Simulation summary

* decomposition of surface-bound MoI2 to surface-bound MoI and I on Mo(110) with 6.2 coadsorbed O atoms per nm², slab cell with a surface area of 1.12 nm²: r2SCAN+rVV10//rev-vdW-DF2 (remark: this method puts whole depositions too far uphill; the layer rearranges into a higher form than its reference, and a lower one may exist) ΔrE for separately adsorbed species 0.38 eV
* SiH3OC(CH3)(CHC(CH3)(O)) adsorbed on Co/Si-terminated CoSi2(110): rev-vdW-DF2 (remark: a lower, chelated state may have been missed; some starts fell apart, so it may be short-lived) shortest C–Si bond length between adsorbate and surface 1.94 Å, shortest O–Si bond length between adsorbate and surface 1.69 Å, shortest C–Co bond length between adsorbate and surface 2.23 Å, longest C-C bond length in the adsorbate 1.52 Å, longest C-O bond length in the adsorbate 1.44 Å, O-Si bond length of the adsorbed species 1.68 Å